Computed values

1. single Zn atom on unsupported 1H-phase TaS₂ monolayer with one substitutional O at an upper-face S site: r2SCAN+rVV10 on rev-vdW-DF2 geometries (remark: this method missed its lab check; noisy, as this method makes the sheet falsely magnetic) binding energy (at its deepest site, against the free atom, positive if bound) 1.18 eV, energy relative to the free atom (at the transition state for passing through) 2.03 eV, energy relative to an adatom on the pristine sheet (at its deepest site) -0.26 eV, energy relative to an adatom on the pristine sheet (at the transition state for passing through) 2.96 eV
2. Al [Fm3̄m], complex of an interstitial O atom and a substitutional P_Al defect, 108-site supercell, 2.70 Å apart, sharing no host neighbours, O beside 3 Al: r2SCAN meta-GGA (remark: not checked against measurements) binding energy (positive if they attract) -0.267 eV